Task: estimate the DFT (LDA) result for WGe2SiO8 (space group Immm).
Answer: volume 9.5 Å³ per atom

Task: estimate the SevenNet-l3i5 (machine-learned potential) result for InAl5 (space group C2/m) (uniaxial strain ε = +1.5% along [001]).
Answer: energy relative to the unstrained cell 0.479 meV/atom and uniaxial stress, positive in tension 0.514 GPa

Experiment gives unstrained GaInO3 (β-Ga2O3 type, C2/m) a band gap of 3.3 eV (approximate).
Q: What does HSE06@PBE give for GaInO3 (space group R3c) (+3% biaxial strain in the (0001) plane)?
A: The calculated band gap is 2.50 eV.

Q: What does DFT-PBE give for MoRu2Al (space group Fm-3m)?
A: The energy of formation is -0.30 eV per atom.

Q: What does PW91+U give for SrGdCuO4 (space group I4mm)?
A: The density of states within about 0.2 eV of the Fermi level is 0.259 states/eV per atom, the spin polarisation near the Fermi level is 0.83 % and the largest spin moment on one atom is 6.845 μB.

Task: estimate the PET-OMat-S (machine-learned potential) result for TaAlCSi (space group R3m).
Answer: bulk modulus 160 GPa

Q: What does HSE06@PBE give for a 2D sheet of PtSSe (+1.2% equibiaxial in-plane strain)?
A: The calculated smallest direct gap is 2.261 eV.

Q: What does PET-OMat-S+D3(BJ) (machine-learned potential) give for Ga2TeSe (space group P-6m2)?
A: The volume is 27.2 Å³ per atom.